Simulation summary

V_O near the a-HfO2/a-Al2O3 interface, at a depth of 0.3 Å in amorphous Al2O3 from interface 2, with 1 Al and 2 Hf nearest neighbors, E_F = E_VBM of a-HfO2, relative to molecular O2 by HISS (remark: one site in one model; the defect moves or rebonds away from this site; not converged with the cell's size; a lower structure may be missing; not checked against measurements) → defect formation energy E_f for q = +2 -4.31 eV
the gas-phase dissociative ionization e⁻ + Ga(hfac) → Ga⁺ + hfac + 2 e⁻, hfac: hexafluoroacetylacetonato by r2SCAN-D4//ωB97X-D3(BJ) (remark: not checked against measurements) → 0 K thermochemical threshold energy 10.77 eV
gas-phase dissociative ionization e⁻ + VO(OMe)2 → V(OMe)2⁺ + O + 2 e⁻ by B2GP-PLYP-D3(BJ)//ωB97X-D3(BJ) (remark: not checked against measurements) → 0 K thermochemical threshold energy 13.29 eV
Ta4N3 (I4/mmm), vacancy-assisted ruthenium migration, ordered alloy, substitutional on Ta sites and paired with V_Ta, chemical-potential limits at the pure elements or where vacancies form spontaneously, no competing phases considered by PBEsol on r2SCAN geometries (remark: the same calculation in r2SCAN missed its lab check; diffusion in real samples may be far faster) → diffusion activation energy at the equilibrium vacancy concentration under Ta-rich conditions 4.71 eV, diffusion activation energy at the equilibrium vacancy concentration under N-rich conditions 3.70 eV
oxygen vacancy with 2 incorporated hydrogen atoms near the interface of amorphous SiO2 on amorphous InGaZnO4, 0.3 angstroms inside the SiO2 (amorphous) from interface 1 by hybrid DFT (HSE06) (remark: one site in one model; a nearby site is lower; a lower state of another sort isn't counted; the passivant doesn't stay bonded at the defect; binding against interstitial H probably comes from the glass's unlike sites, not an attraction; its depth differs with its charge; not checked against measurements) → E_b (positive = bound) vs. 2 isolated interstitial H atoms 4.1 Å into a-SiO2, E_F at midgap of a-InGaZnO4 0.32 eV
wurtzite GaN (P63mc), Sc on Ga's site next to a vacancy of Ga, net spin 3 μB at charge 0 and 2 μB at charge -1 by DD-r2SCAN (remark: the spin is unsure) → (0/-1) level relative to the valence band maximum 1.61 eV, (0/-1) level's depth below the conduction band minimum 2.08 eV
c-Si, tellurium-sulfur pair (Te(Si)–S(Si)), charge 0, atom: Te with 3 Si at 2.57 Å and 1 S at 3.21 Å, part of the defect by r2SCAN ΔSCF (remark: such values missed their lab check, which had only other elements; one k-point can split like atoms by about 0.3 eV; less sure, as charge may have moved towards the hole) → ΔE_B(Te 3d) relative to Te_Si (q = +2) -1.67 eV, core-hole screening contribution to the Te 3d binding-energy shift with respect to substitutional Te_Si with charge +2 -0.03 eV
a-WO3 with 4.1 OH/nm² (W native oxide model), reaction Ru(tmm)(CO)3 → C7H5O3Ru* + H* (by C-H scission; Ru(tmm)(CO)3 = tricarbonyl(trimethylenemethane)ruthenium), slab cell with a surface area of 1.46 nm² by ωB97M-V//r2SCAN+rVV10 (remark: r2SCAN+rVV10 missed its lab check on barriers; one patch of a glass that a learned potential made) → E_TS − E_IS, with the adsorbed state as initial state (IS) 2.08 eV, transition-state level, with the zero of energy at the separated reactants 1.34 eV
monoclinic (P21/c) ZrO2 with Ca on 3.12% of the cation sites and Ta on 6.25% of the cation sites, stress-free, one quasi-random Zr29Ta2CaO64 cell by DFT-PBEsol (remark: not checked against measurements) → energy difference from the polar Pca2_1 phase, E − E(Pca2_1) -50.1 meV per formula unit
SiH2Br2 on Si-terminated Mo3Si(110) by detailed balance with unit sticking on RPBE//rev-vdW-DF2 (remark: the same calculation in rev-vdW-DF2 missed its lab check on binding energies; some starts fell apart, so it may be short-lived) → log10(k_d/s⁻¹) for desorption at 200 °C 8.7, log10(k_d/s⁻¹) for desorption at 300 °C 10.2, log10(k_d/s⁻¹) for desorption at 400 °C 11.2
clean (2×2)-reconstructed GaN(0001) with gallium adatoms, neutral Zn atom on Ga's site, lateral cell area of 1.05 nm² by RPBE//r2SCAN+rVV10 (remark: r2SCAN+rVV10 missed its lab check; the polar slab has an unscreened field) → segregation energy from the fifth atomic layer to an adatom's place (negative if favourable) -0.70 eV, segregation energy from the fifth atomic layer to the top atomic layer (a site that bears an adatom) (negative if favourable) -0.61 eV, segregation energy from the fifth atomic layer to the top atomic layer (a threefold site) (negative if favourable) -0.70 eV, ΔE_seg from the 5th to the 3rd atomic layer (negative favours segregation) -0.26 eV
a-InGaZnO (In:Ga:Zn = 1:2:1), O atom (bonded to 2 Ga and 1 Zn; 3.20 Å from the defect) at interstitial H (charge -1; as a hydroxyl; nearest metals Ga at 2.3 Å, Zn at 2.3 Å, In at 2.6 Å, Ga at 2.8 Å and Ga at 3.0 Å) by DFT (r2SCAN) (remark: not checked against measurements; a learned potential made the glass; it may ionize in a larger cell; metals trap two of the electrons, and in HSE06 such forms are almost never as stable as charge +1; without the cell's charged background, about 0.2 eV higher per unit of positive charge; with the core hole its sign may differ) → O 1s XPS binding energy shift (initial-state approximation) referenced to the mean of all O sites in the defect-free film 0.24 eV, initial-state O 1s core-level shift (CLS) from the same atom's binding energy in the pristine structure 0.10 eV
Si-Si bond cleavage in SiH(SiH3)(OH)-SiH3 (a cluster model of silicon) by H3PO4 in aqueous solution, with 3 extra water molecules treated explicitly, 1 mol L⁻¹ etchant, direct pathway involving no adduct by r2SCAN-D4/SMD//B3LYP-D4 (remark: this method missed its lab check) → Gibbs free energy barrier at 25 °C (largest rise from the reactants or any preceding minimum) 106.4 kJ mol⁻¹, log10 of the Eyring rate constant per bond (s⁻¹) at 25 °C and 1 M etchant -5.8
a-InGaZnO4 (cooling rate 270 K/ps), O atom (bonded to 2 In and 1 Ga; 3.18 Å from the defect) at an O vacancy holding two H (charge 0; as two H on metals; the missing O was bonded to 3 Zn; nearest metals Zn at 1.6 Å, Zn at 2.1 Å, Zn at 2.3 Å, Zn at 3.1 Å and In at 3.7 Å) by LAK on r2SCAN geometries (remark: such values missed their lab check; a learned potential made the glass) → ¹⁷O quadrupole coupling C_Q (eQV_zz/h) 4.10 MHz
decomposition of Al(N(CH3)2)2Cl* to Al(N(CH3)2)Cl* and N(CH3)2* on the Al/Co-terminated (110) surface of CoAl by RPBE//rev-vdW-DF2 (remark: this method puts whole depositions too far uphill) → reaction energy E_rxn, non-interacting separate adsorbates 0.10 eV
amorphous HfO2 with 6.7×10¹⁴ OH/cm², reaction [C4H4N]* + Hf(NMe2)4 → NMe2* + [C4H4N]Hf(NMe2)3 (Hf(NMe2)4 = tetrakis(dimethylamido)hafnium) at a full inhibitor layer of pyrrole (bound by pyrrole + OH* → C4H4N* + H2O; 3.3 per nm²), less one molecule per cell,, slab cell with a surface area of 1.19 nm² by rev-vdW-DF2//r2SCAN+rVV10 (remark: not checked against measurements; from a constrained structure, not a true saddle; one patch of a glass that a learned potential made; the products lie above the transition state) → transition-state level, with the zero of energy at the separated reactants -0.29 eV
Pd15P2 (R-3), r2SCAN-relaxed structure by HSE06 + Boltzmann transport with a constant mean free path (remark: the same calculation in r2SCAN missed its lab check; the mean Hall coefficient's sign depends on the scattering that is assumed) → ordinary low-field Hall coefficient R_H for B ∥ a at 295 K (negative for electrons) 1.15 ×10⁻¹⁰ m³/C, ordinary weak-field Hall coefficient at 295 K with the field along the c axis (negative for electron-like carriers) -0.374 ×10⁻¹⁰ m³/C, directional mean of the ordinary Hall coefficient for ω_cτ ≪ 1 at 295 K (R_H < 0 for electrons) 0.639 ×10⁻¹⁰ m³/C
the reaction cyclo[C(CHCH)CHCHCHCH]* + O* → cyclo[C(CHCH)CCHCHCH]* + OH* on Ir(211) by r2SCAN+rVV10//rev-vdW-DF2 (remark: not checked against measurements) → reaction energy E_rxn, non-interacting separate adsorbates -0.14 eV
cubic GaP, substitutional arsenic on the gallium site (As(Ga)), charge 0, atom: Ga with 4 P at 2.36 Å, 3.9 Å from the defect by r2SCAN ΔSCF (remark: such values missed their lab check, which had only other elements) → Ga 2p binding energy shift with respect to the pristine bulk 0.04 eV, Ga 2p initial-state CLS vs. defect-free bulk 0.06 eV, final-state term of the Ga 2p CLS (referenced to the defect-free bulk) -0.02 eV
bare Ta(110) substrate, ordered monolayer of the thiol C12H26S (R-SH → RS* + ½ H2, R = dodecyl) by r2SCAN+rVV10 on rev-vdW-DF2 geometries (remark: not checked against measurements; a small difference, which magnifies errors) → differential reaction energy per molecule from 3.72 to 4.35 molecules/nm² (negative = favorable) -3.5 eV, differential reaction energy per molecule from 4.35 to 5.21 molecules/nm² (negative = favorable) -2.9 eV
(11-21)[1-100] symmetric tilt grain boundary in AlB2-type TiB2 by DFT (r2SCAN) (remark: not checked against measurements) → separation energy 5.33 J/m2
splitting of an adsorbed I2 molecule into 2 I adatoms on W(110) by harmonic transition-state theory on rev-vdW-DF2 (remark: this method missed its lab check on barriers; no saddle, as the path falls straight to the products; a reactant or product has no intact minimum) → log10 of the site-normalized backward rate constant in s⁻¹ at unit coverages, 300 °C 7.6
an S vacancy near the interface of amorphous SiO2 on monolayer MoS2, 1.5 Å into the monolayer MoS2 from interface 1 by r2SCAN+rVV10 (remark: one site in one model; one charge is only metastable; a nearby site is lower; a lower state of another sort isn't counted; includes a wider rearrangement of the stack; a broken-symmetry spin state; the same calculation in HSE06 missed its lab check) → ε(-1/-2) − E_VBM (monolayer MoS2) 2.09 eV
t-ZrO2, interstitial magnesium atom (Mg(i)) by DD-RSH-CAM (remark: a lower state may be missing; this method missed its lab check) → (+2/+1) level relative to the valence band maximum 5.83 eV, (+2/+1) level's depth below the conduction band minimum 0.83 eV